Simulation summary

We ran MEAM (force field) on Ni<sub>3</sub>Pt (11-20) (No. 166) (5.2 Å film) and found that its surface energy is 1.96 J/m².
We ran SOGGA on Ga<sub>2</sub>CuBa (1 1 0) (No. 63) (7.8 Å film) (remark: doubtful: it includes the strain energy of another functional's geometry) and found that its surface energy is 1.02 J/m².
When Cu<sub>2</sub>NiCo<sub>4</sub> (11-20) (No. 160) (6.1 Å film) is calculated with WC (remark: doubtful: it includes the strain energy of another functional's geometry), the surface energy is 2.83 J/m².
When ZnCu<sub>2</sub>GeS<sub>2</sub>Se<sub>2</sub> (0 1 0) (No. 31) (13.2 Å film) is calculated with r2SCAN meta-GGA, the surface energy is 0.21 J/m².